Computed values

HSE06 predicts that TbPS4 in I41/acd (remark: 4f levels left out) has a theoretical energy gap of 3.21 eV.

r2SCAN predicts that a neutral V vacancy in Sr5V3O13 in P63/m (V-rich) has a formation enthalpy of 12.33 eV.

r2SCAN predicts that AgBi3Ge6O18 in P1 has a max. atomic moment of 0.63 μ_B and a spontaneous magnetization of 0.00 T.

PBEsol gives intermetallic ScHf in P-6m2 a magnetic moment of 0.00 Bohr magnetons per atom.